First-principles data

YPd14In in P4/mmm; r2SCAN meta-GGA; mean Bader basin volume (Y): 12.6 Å³; mean Bader basin volume (Pd): 16.0 Å³; mean Bader basin volume (In): 14.5 Å³
Ga₄NbO₈ in C2/m; r2SCAN meta-GGA; mean Bader basin volume (Ga): 7.9 Å³; mean Bader basin volume (Nb): 10.3 Å³; mean Bader basin volume (O): 13.4 Å³
C₃H₁₆N₆O₂S₃ in C2/c; r2SCAN+rVV10; mean Bader basin volume (C): 6.4 Å³; mean Bader basin volume (H): 2.8 Å³; mean Bader basin volume (O): 18.3 Å³; mean Bader basin volume (N): 15.4 Å³; mean Bader basin volume (S): 29.7 Å³
KBiCdBr₆ in P-31c; r2SCAN+rVV10; mean Bader basin volume (K): 22.1 Å³; mean Bader basin volume (Bi): 22.1 Å³; mean Bader basin volume (Cd): 17.0 Å³; mean Bader basin volume (Br): 41.1 Å³
PtSi in R-3m; r2SCAN meta-GGA; mean Bader basin volume (Pt): 23.0 Å³; mean Bader basin volume (Si): 9.3 Å³
KGdO2 in R-3m; r2SCAN meta-GGA; mean Bader basin volume (K): 18.9 Å³; mean Bader basin volume (Gd): 15.0 Å³; mean Bader basin volume (O): 16.3 Å³
Sc₂InP in R-3m; r2SCAN meta-GGA; mean Bader basin volume (Sc): 12.1 Å³; mean Bader basin volume (In): 36.5 Å³; mean Bader basin volume (P): 27.1 Å³
Y5In6 in Immm; r2SCAN meta-GGA; mean Bader basin volume (Y): 18.5 Å³; mean Bader basin volume (In): 35.0 Å³